According to r2SCAN, a MoNiPd(011) slab (space group Pmmn) (non-spin-polarized) has a surface energy per unit area of 2.30 J m-2.